Simulation summary

Crystal	Functional	Remark	Valence offset (film less substrate) [eV]	Conduction offset (film less substrate) [eV]
perovskite NdScO3(100)/cubic Si(100) heterointerface, coincidence cell 2	r²SCAN+rVV10 with HSE06 band edges	4f levels left out	-3.49	1.51
cubic KZnF3(100)/orthorhombic LaAsTe(001) heterointerface	r²SCAN+rVV10 with HSE06 band edges	-	-5.27	0.657